RPBE run on CdAlSbTe (11-20) in #160 finished: DFT-RPBE adsorption energy E_ads of C = 3.77 eV